Simulation summary

| Crystal | Symmetry | System | Theory | Result | observed |
|---|---|---|---|---|---|
| PbMg8Cd15S24 | P1 | - | r2SCANh | calculated band gap including spin-orbit coupling 2.22 eV; ρ 4.01 g/cc; energy above the lowest-energy combination of other phases 23 meV/atom | - |
| Ag16TiSi7S24 | P1 | - | r2SCANh | calculated band gap including spin-orbit coupling 2.17 eV; ρ 4.38 g/cc; energy above the lowest-energy combination of other phases 15 meV/atom | - |
| Be16Si16As31P | C2 | - | r2SCANh | calculated band gap including spin-orbit coupling 1.67 eV; ρ 4.08 g/cc; energy above the lowest-energy combination of other phases 1 meV/atom | - |
| Ga11O15N | P1 | - | hybrid DFT (HSE06) | calculated band gap including spin-orbit coupling 3.49 eV; ρ 6.07 g/cc; energy above the lowest-energy combination of other phases 46 meV/atom | - |
| LuSc15Ge16O56 | R-3m | - | hybrid DFT (HSE06) | calculated band gap including spin-orbit coupling 5.64 eV | - |
| Mg4Ga8Sn4AsN15 | Cm | - | r2SCANh | calculated band gap including spin-orbit coupling 1.22 eV; ρ 5.63 g/cc; energy above the lowest-energy combination of other phases 130 meV/atom | - |
| Sr4MnTi3O12 | Im-3m | - | hybrid DFT (HSE06) | calculated band gap including spin-orbit coupling 3.08 eV | - |
| Cu4CdZnSn2S8 | P-42m | - | hybrid DFT (HSE06) | calculated band gap including spin-orbit coupling 1.22 eV; ρ 4.61 g/cc; energy above the lowest-energy combination of other phases 6 meV/atom | - |
| GaAl31Sb16P16 | C2 | - | HSEsol | calculated band gap including spin-orbit coupling 1.61 eV; ρ 3.61 g/cc; energy above the lowest-energy combination of other phases 37 meV/atom | - |
| Ag16Al15SbTe8Se24 | P1 | - | HSEsol | calculated band gap including spin-orbit coupling 1.78 eV; ρ 5.25 g/cc | - |
| InO | Pbca | - | hybrid DFT (HSE06) | calculated band gap including spin-orbit coupling 1.68 eV; energy above the lowest-energy combination of other phases 72 meV/atom | - |
| Ba16Hf3ZrTi12O48 | I4mm | - | HSEsol | calculated band gap including spin-orbit coupling 3.61 eV; ρ 6.73 g/cc; energy above the lowest-energy combination of other phases 5 meV/atom | - |
| LaY17Ir6O36 | P1 | - | r2SCANh | calculated band gap including spin-orbit coupling 3.28 eV; ρ 6.86 g/cc; energy above the lowest-energy combination of other phases 61 meV/atom | - |
| Cu8TlAl27As18Se18 | P-4m2 | - | r2SCANh | calculated band gap including spin-orbit coupling 1.42 eV; ρ 4.29 g/cc; energy above the lowest-energy combination of other phases 40 meV/atom | - |
| HfTiO4 | P-1 | temperature: 300, carriers: electrons, doping: 19 | r2SCAN's bands with HSE06's correction to the gap (with spin-orbit coupling) | calculated band gap including spin-orbit coupling 4.91 eV | HfTiO4 (orthorhombic, Pbcn): optical gap 3.42 eV (film, annealed, indirect allowed transition, XPS Hf:Ti 0.38:0.62, optical absorption) |
| Y12In11SbS36 | Pm | - | HSE06+D3 | calculated band gap including spin-orbit coupling 2.06 eV; ρ 3.79 g/cc; energy above the lowest-energy combination of other phases 138 meV/atom | - |